Crystal	Space group	System	Theory	Result
rhombohedral CoCuAl2	R3m	+2% biaxial strain in the (10-10) plane	EAM (force field)	energy difference ΔE with respect to the unstrained lattice 4.654 meV/atom; mean in-plane normal stress in the tension-positive convention 2.551 GPa
Pt3Ni3Sn2	P-4m2	-1.6% uniaxial strain along [110]	GGA-PBEsol	energy difference ΔE with respect to the unstrained lattice 2.958 meV/atom; uniaxial stress σ (positive in tension) -4.059 GPa